Calculated properties

reaction 5 TaCl5(g) + 25/3 NH3(g) → Ta5N6(s) + 7/6 N2(g) + 25 HCl(g)
functional: r2SCAN+rVV10//rev-vdW-DF2
remark: this method missed its lab check, putting depositions too far uphill
electronic reaction energy: 13.99 eV
reaction free energy with each gas at 1 bar (200 °C): 4.24 eV
reaction free energy with each gas at 1 bar (300 °C): 2.73 eV
reaction free energy with each gas at 1 bar (400 °C): 1.19 eV

amorphous In-Ga-Zn-O (In:Ga:Zn = 1:1:2), In atom (with a share of the trapped electrons; neighbours O at 2.16, 2.17, 2.19, 2.20 and 2.61 Å; nearest metal In at 2.96 Å; 3.96 Å from the defect) at an O vacancy holding one H (charge -1; as H on metal; the missing O was bonded to 1 In, 1 Ga and 2 Zn; nearest metals Zn at 1.9 Å, Zn at 1.9 Å, In at 2.5 Å, Ga at 2.9 Å and In at 3.4 Å)
functional: LAK ΔSCF on r2SCAN geometries
remark: not checked against measurements; a learned potential made the glass; it may ionize in a larger cell; metals trap two of the electrons, and in HSE06 such forms are almost never as stable as charge +1; includes a lasting rearrangement of the glass; without the cell's charged background, about 0.2 eV higher per unit of positive charge
core-level In 3d binding-energy shift (relative to its element's mean in the defect-free film): -0.01 eV

reaction Ir(acac)3* → Ir(acac)2* + acac* on Al/Ir-terminated IrAl(110), acac: acetylacetonate
functional: RPBE//rev-vdW-DF2
remark: DFT didn't follow the whole path; the reactant is unbound in this method, so this means little
activation barrier from the adsorbed reactant: 1.09 eV

one Mo atom on free-standing monolayer 1H-TaS2 with one Ta vacancy
functional: RPBE on rev-vdW-DF2 geometries
remark: the same calculation in r2SCAN+rVV10 missed its lab check
binding energy (at its deepest site, against the free atom, positive if bound): 10.58 eV
energy relative to an adatom on the pristine sheet (at its deepest site): -6.73 eV